Calculated properties

compound  case  method  remark  quadrupole coupling constant C_Q of ¹¹⁵In [MHz]
low-density amorphous InGaZnO4 (5.53 g/cm³)  In atom (bonded to 6 O at 2.11 to 2.32 Å) (the lower in coupling of 2 such), pristine structure from quench run 5  HSE06 on r2SCAN geometries  such values missed their lab check, which had only other elements; a learned potential made the glass  -233